DFT results

bare Cu(111), reaction Si(nPr)(OMe)3 → C6H15O3Si* + H* (by C-H scission; Si(nPr)(OMe)3 = trimethoxy(propyl)silane), 1.48 nm² cell, gas at 10 Pa; transition-state theory on optB88-vdW//r2SCAN+rVV10 (remark: r2SCAN+rVV10 missed its lab check on sticking probabilities; assumes that the H is carried off; with estimated vibrations); log10(r_net / s⁻¹) per site at 150 °C, competing reactions neglected -6.9; log10(r_net / s⁻¹) per site at 250 °C, competing reactions neglected -6.1; log10(r_net / s⁻¹) per site at 350 °C, competing reactions neglected -5.5; log10(r_net / s⁻¹) per site at 450 °C, competing reactions neglected -5.0